Simulation summary

* indium (I4/mmm), substitutional zinc (Zn<sub>In</sub>), 1/27 substitution: DFT-r2SCAN average distance from the dopant site to its 12 nearest neighbors 3.260 Å, change in average atomic volume -1.381 %
* K<sub>2</sub>TaNbO<sub>6</sub> (Fm-3m), calcium atom occupying a potassium lattice site (Ca<sub>K</sub>), 1/8 substitution: DFT-r2SCAN (remark: doubtful: the cell's symmetry or starting geometry may have kept it from a lower structure) average distance from the dopant site to its 12 nearest neighbors 2.758 Å